Simulation summary

hydrogenated amorphous carbon with 36 atomic percent hydrogen (simulated as C96H54), one He atom, lowest-energy interstitial site of one cell, centre 2.77 Å from the nearest pristine host atom, shortest contact with the host He···H 2.77 Å / r2SCAN+rVV10 (remark: not checked against measurements; the glass is a bond-switching model) / solution energy (from the free gas, negative if bound) -0.04 eV / zero-point correction to the solution energy 0.01 eV
the gas-phase dissociation AlMe(OAc) → AlMe + OAc / r2SCAN-D4//ωB97X-D3(BJ) (remark: not checked against measurements) / bond dissociation energy at 0 K 4.19 eV